With r²SCAN, we obtain for cubic iridium [Fm3̄m] (under [100] uniaxial tensile stress) (remark: past the first instability in r2SCAN) a distance between the Ir-Ir neighbours that the load stretches most (at 27.5% tensile strain) of 3.050 Å and a distance between the Ir-Ir neighbours that the load stretches most (at 30% tensile strain) of 3.085 Å.